First-principles data

compound  space group  system  method  result
PtPdGeSi  Pmn21  (100) slab, 7.2-Å-thick slab  DFT-PBEsol  average nearest-neighbor distance 2.405 angstrom; distance between the top and bottom atomic planes of the slab 5.490 angstrom; separation of the closest pair of atoms 2.337 angstrom
ZnSnCTe  R3m  (11-20) slab, 5.7-Å-thick slab  DFT-PBEsol  average nearest-neighbor distance 2.088 angstrom; distance between the top and bottom atomic planes of the slab 4.685 angstrom; separation of the closest pair of atoms 1.439 angstrom
3R-NbS2  R3m  sheet, 2 layers  PBE+D3(BJ)  average nearest-neighbor distance 2.468 angstrom; z_max − z_min of the atomic positions 9.075 angstrom; average interlayer spacing 5.937 angstrom
SnSb (tin antimonide)  -  thin (001)-oriented layer, thickness ~9 Å, Y replacing the outermost Sn atoms  DFT-PBEsol  average nearest-neighbor distance 3.039 angstrom; z_max − z_min of the atomic positions 6.559 angstrom; separation between a replacement atom and the closest atom in the rest of the thin film 3.027 angstrom